formula & symmetry & theory & result \\
\hline
monoclinic C21H14NOP & P2_1, #4 & r2SCAN with spin–orbit coupling & valence-band spin-splitting energy 0.00 meV; spin splitting Δ_CB 0.00 meV \\
monoclinic platinum triiodide (PtI3) & C2/c, #15 & r2SCAN with spin–orbit coupling & valence-band spin-splitting energy 0.00 meV; valence-band linear Rashba/Dresselhaus spin-splitting coefficient 0.00 eV Å; spin splitting Δ_CB 0.00 meV; spin-splitting coefficient α_CB 0.00 eV Å \\
orthorhombic niobium oxide trifluoride (NbOF3) & Immm, #71 & r2SCAN with spin–orbit coupling & valence-band spin-splitting energy 0.00 meV; valence-band linear Rashba/Dresselhaus spin-splitting coefficient 0.00 eV Å; spin splitting Δ_CB 0.00 meV; spin-splitting coefficient α_CB 0.00 eV Å \\
Cs4Hg3F10 & I4/mmm & r2SCAN with spin–orbit coupling & valence-band spin-splitting energy 0.00 meV; valence-band linear Rashba/Dresselhaus spin-splitting coefficient 0.00 eV Å; spin splitting Δ_CB 0.00 meV; spin-splitting coefficient α_CB 0.00 eV Å \\